First-principles data

substrate-free ZrO₂ film 7 cation layers thick, cut parallel to the (110) plane of the cubic Fm-3m crystal, both faces clean, not allowed to lower its symmetry by one-shot HSE06 on r²SCAN+rVV10 orbitals and geometries (remark: this method missed its lab check; keeps its phase only while its symmetry is held; the k-mesh can miss a band edge) → ionisation energy (from the bulk band edge, mean of both faces) 6.31 eV
a free-standing (001) film of 6 cation layers cut from polar orthorhombic (Pca21) Hf0.5Zr0.5O2, polar axis c, Hf and Zr in alternate planes, 1×2 cell, with 1 × (F⁻ added on the positive face and O replaced by F on the negative face) per 53 Å² cell by r²SCAN+rVV10 (remark: not checked against measurements; the k-mesh can miss a band edge) → ionisation energy (polarization's positive face) 7.67 eV, ionisation energy (polarization's negative face) 7.76 eV, electron affinity (polarization's positive face) 4.14 eV, electron affinity (polarization's negative face) 4.23 eV, calculated band gap (counting any surface states) 3.5 eV
substrate-free ultrathin HfO₂ film (polar orthorhombic Pmn21 parent phase, (100) orientation, 7 cation layers), indices in the a, b, c = 3.4, 5.1, 3.8 Å setting, adsorbate-free by one-shot HSE06 on r²SCAN+rVV10 orbitals and geometries (remark: not checked against measurements; it may have no barrier to the lower form; only metastable; the k-mesh can miss a band edge) → ionisation energy (mean of both faces) 6.34 eV, electron affinity (mean of both faces) 1.67 eV, calculated band gap (counting any surface states) 4.7 eV